Calculated properties

PBE+D3(BJ) run on ordered VSnS3.5Se0.5 [P3m1, no. 156], +2% uniaxial strain along [11-20] finished: maximum atom-resolved spin moment = 1.136 Bohr magnetons, strain energy Es = 2.007 meV/atom, uniaxial stress (tension positive) = 1.666 GPa
DFT (PBEsol) run on cubic KMnF3 finished: maximum atom-resolved spin moment = 4.468 Bohr magnetons [observed: ordered moment 5 μB (perovskite, for Mn)]
DFT (PBEsol) run on alpha′-NaV2O5, at 12 GPa finished: maximum atom-resolved spin moment = 0.000 Bohr magnetons
DFT (PBE) run on FeBrCl [P4/nmm, no. 129] finished: maximum atom-resolved spin moment = 3.540 Bohr magnetons
HSEsol run on V2S3Se, sheet, +4% biaxial strain in its plane (remark: doubtful: the run may have ended in a false, metastable or unconverged electronic or spin state) finished: maximum atom-resolved spin moment = 1.220 Bohr magnetons
DFT (r2SCAN) run on CuZn2O3 (copper zinc oxide) [P3m1, no. 156] finished: maximum atom-resolved spin moment = 0.634 Bohr magnetons
rev-vdW-DF2 run on NiBrI [R3m, no. 160], -2% biaxial strain in the (0001) plane finished: maximum atom-resolved spin moment = 1.222 Bohr magnetons, strain energy Es = 6.677 meV/atom, average in-plane stress (tensile positive) = -2.070 GPa
DFT (PBE) run on Lu-Ni-Ga compound Lu2NiGa8 [P4/mmm, no. 123] finished: maximum atom-resolved spin moment = 0.000 Bohr magnetons